DFT results

GFN1-xTB (tight binding) run on orthorhombic ordered Si0.5Ge0.5 in Pmma, orthorhombic, applied [010]–[100] shear of +5.4% finished: lowest optical phonon frequency at Γ (imaginary shown as negative) = 83.07 cm-1
PET-OMat-S (machine-learned potential) run on full-Heusler CrCo2Si finished: lowest optical phonon frequency at Γ (imaginary shown as negative) = 230.6 cm-1